Zr2InS (space group R3m) by DFT-r2SCAN => ε_2 at 0.5 eV excluding the intraband (Drude) term 24, ε_2 at 0.75 eV excluding the intraband (Drude) term 24, ε_2 at 1 eV excluding the intraband (Drude) term 41, ε_2 at 1.25 eV excluding the intraband (Drude) term 32, ε_2 at 1.5 eV excluding the intraband (Drude) term 25, ε_2 at 2 eV excluding the intraband (Drude) term 24
Y2NiRhAl (space group Imm2) by DFT-r2SCAN => ε_2 at 0.5 eV excluding the intraband (Drude) term 53, ε_2 at 0.75 eV excluding the intraband (Drude) term 44, ε_2 at 1 eV excluding the intraband (Drude) term 26, ε_2 at 1.25 eV excluding the intraband (Drude) term 23, ε_2 at 1.5 eV excluding the intraband (Drude) term 21, ε_2 at 2 eV excluding the intraband (Drude) term 15
Zr3RuCu2 (space group P4/mmm) by DFT-r2SCAN => ε_2 at 3 eV excluding the intraband (Drude) term 11, ε_2 at 5 eV excluding the intraband (Drude) term 12
Ba2Ga5Ge3 (space group Ibam) by DFT-r2SCAN => ε_2 at 0.5 eV excluding the intraband (Drude) term 53, ε_2 at 0.75 eV excluding the intraband (Drude) term 41, ε_2 at 1 eV excluding the intraband (Drude) term 24, ε_2 at 1.25 eV excluding the intraband (Drude) term 18, ε_2 at 1.5 eV excluding the intraband (Drude) term 18, ε_2 at 2 eV excluding the intraband (Drude) term 20
Sr7Al13 (space group P-3m1) by DFT-r2SCAN => ε_2 at 0.5 eV excluding the intraband (Drude) term 68, ε_2 at 0.75 eV excluding the intraband (Drude) term 45, ε_2 at 1 eV excluding the intraband (Drude) term 35, ε_2 at 1.25 eV excluding the intraband (Drude) term 30, ε_2 at 1.5 eV excluding the intraband (Drude) term 26, ε_2 at 2 eV excluding the intraband (Drude) term 18
Sc2Ni2Sn3 (space group Cmcm) by DFT-r2SCAN => ε_2 at 0.5 eV excluding the intraband (Drude) term 48, ε_2 at 0.75 eV excluding the intraband (Drude) term 32, ε_2 at 1 eV excluding the intraband (Drude) term 29, ε_2 at 1.25 eV excluding the intraband (Drude) term 34, ε_2 at 1.5 eV excluding the intraband (Drude) term 24, ε_2 at 2 eV excluding the intraband (Drude) term 18
SrZnIn3 (space group I4mm) by DFT-r2SCAN => ε_2 at 0.5 eV excluding the intraband (Drude) term 23, ε_2 at 0.75 eV excluding the intraband (Drude) term 20, ε_2 at 1 eV excluding the intraband (Drude) term 21, ε_2 at 1.25 eV excluding the intraband (Drude) term 23, ε_2 at 1.5 eV excluding the intraband (Drude) term 37, ε_2 at 2 eV excluding the intraband (Drude) term 23
ordered W1.5Mo1.5Al (space group R32) by DFT-r2SCAN => ε_2 at 3 eV excluding the intraband (Drude) term 23, ε_2 at 5 eV excluding the intraband (Drude) term 15
Ti4Nb3Bi (space group P4/mmm) by DFT-r2SCAN => ε_2 at 0.5 eV excluding the intraband (Drude) term 98, ε_2 at 0.75 eV excluding the intraband (Drude) term 69, ε_2 at 1 eV excluding the intraband (Drude) term 50, ε_2 at 1.25 eV excluding the intraband (Drude) term 39, ε_2 at 1.5 eV excluding the intraband (Drude) term 35, ε_2 at 2 eV excluding the intraband (Drude) term 22
Ca5Pd6Sn (space group Immm) by DFT-r2SCAN => ε_2 at 0.5 eV excluding the intraband (Drude) term 97, ε_2 at 0.75 eV excluding the intraband (Drude) term 56, ε_2 at 1 eV excluding the intraband (Drude) term 34, ε_2 at 1.25 eV excluding the intraband (Drude) term 24, ε_2 at 1.5 eV excluding the intraband (Drude) term 14, ε_2 at 2 eV excluding the intraband (Drude) term 8.5
Au3In2Ga (space group Cmcm) by DFT-r2SCAN => ε_2 at 0.5 eV excluding the intraband (Drude) term 78, ε_2 at 0.75 eV excluding the intraband (Drude) term 55, ε_2 at 1 eV excluding the intraband (Drude) term 37, ε_2 at 1.25 eV excluding the intraband (Drude) term 30, ε_2 at 1.5 eV excluding the intraband (Drude) term 29, ε_2 at 2 eV excluding the intraband (Drude) term 22
La3Rh7Pt2 (space group R-3m) by DFT-r2SCAN => ε_2 at 0.5 eV excluding the intraband (Drude) term 75, ε_2 at 0.75 eV excluding the intraband (Drude) term 71, ε_2 at 1 eV excluding the intraband (Drude) term 55, ε_2 at 1.25 eV excluding the intraband (Drude) term 45, ε_2 at 1.5 eV excluding the intraband (Drude) term 42, ε_2 at 2 eV excluding the intraband (Drude) term 26
ScHfAu2Ga2 (space group P-6m2) by DFT-r2SCAN => ε_2 at 3 eV excluding the intraband (Drude) term 13, ε_2 at 5 eV excluding the intraband (Drude) term 11
LaAu11Sn (space group C2/m) by DFT-r2SCAN => ε_2 at 3 eV excluding the intraband (Drude) term 9.3, ε_2 at 5 eV excluding the intraband (Drude) term 5.4
FeCoNiZn (space group F-43m) by DFT-r2SCAN => ε_2 at 0.5 eV excluding the intraband (Drude) term 1.2, ε_2 at 0.75 eV excluding the intraband (Drude) term 2.2, ε_2 at 1 eV excluding the intraband (Drude) term 9.2, ε_2 at 1.25 eV excluding the intraband (Drude) term 19, ε_2 at 1.5 eV excluding the intraband (Drude) term 26, ε_2 at 2 eV excluding the intraband (Drude) term 21
Sc6FeIn2 (space group P-62m) by DFT-r2SCAN => ε_2 at 0.5 eV excluding the intraband (Drude) term 42, ε_2 at 0.75 eV excluding the intraband (Drude) term 46, ε_2 at 1 eV excluding the intraband (Drude) term 35, ε_2 at 1.25 eV excluding the intraband (Drude) term 19, ε_2 at 1.5 eV excluding the intraband (Drude) term 19, ε_2 at 2 eV excluding the intraband (Drude) term 13
Mg2Ti (space group P-3m1) by DFT-r2SCAN => ε_2 at 0.5 eV excluding the intraband (Drude) term 77, ε_2 at 0.75 eV excluding the intraband (Drude) term 66, ε_2 at 1 eV excluding the intraband (Drude) term 41, ε_2 at 1.25 eV excluding the intraband (Drude) term 55, ε_2 at 1.5 eV excluding the intraband (Drude) term 63, ε_2 at 2 eV excluding the intraband (Drude) term 21
Zr3Cu4Si6 (space group I4/mmm) by DFT-r2SCAN => ε_2 at 3 eV excluding the intraband (Drude) term 16, ε_2 at 5 eV excluding the intraband (Drude) term 11
MgRh2Ir (space group Imm2) by DFT-r2SCAN => ε_2 at 0.5 eV excluding the intraband (Drude) term 78, ε_2 at 0.75 eV excluding the intraband (Drude) term 70, ε_2 at 1 eV excluding the intraband (Drude) term 59, ε_2 at 1.25 eV excluding the intraband (Drude) term 50, ε_2 at 1.5 eV excluding the intraband (Drude) term 39, ε_2 at 2 eV excluding the intraband (Drude) term 33
LaIrP (space group I41md) by DFT-r2SCAN => ε_2 at 3 eV excluding the intraband (Drude) term 12, ε_2 at 5 eV excluding the intraband (Drude) term 8.5
Ta4Fe3 (space group P6/mmm) by DFT-r2SCAN => ε_2 at 0.5 eV excluding the intraband (Drude) term 69, ε_2 at 0.75 eV excluding the intraband (Drude) term 66, ε_2 at 1 eV excluding the intraband (Drude) term 51, ε_2 at 1.25 eV excluding the intraband (Drude) term 39, ε_2 at 1.5 eV excluding the intraband (Drude) term 33, ε_2 at 2 eV excluding the intraband (Drude) term 29
La2SnAs4 (space group P-4m2) by r²SCAN+rVV10 => ε_2 at 3 eV excluding the intraband (Drude) term 14, ε_2 at 5 eV excluding the intraband (Drude) term 7.4
YZrAl2 (space group Pmmm) by DFT-r2SCAN => ε_2 at 0.5 eV excluding the intraband (Drude) term 63, ε_2 at 0.75 eV excluding the intraband (Drude) term 42, ε_2 at 1 eV excluding the intraband (Drude) term 25, ε_2 at 1.25 eV excluding the intraband (Drude) term 21, ε_2 at 1.5 eV excluding the intraband (Drude) term 22, ε_2 at 2 eV excluding the intraband (Drude) term 19
NiZnBi (space group P21/m) by DFT-r2SCAN => ε_2 at 0.5 eV excluding the intraband (Drude) term 59, ε_2 at 0.75 eV excluding the intraband (Drude) term 54, ε_2 at 1 eV excluding the intraband (Drude) term 47, ε_2 at 1.25 eV excluding the intraband (Drude) term 39, ε_2 at 1.5 eV excluding the intraband (Drude) term 38, ε_2 at 2 eV excluding the intraband (Drude) term 22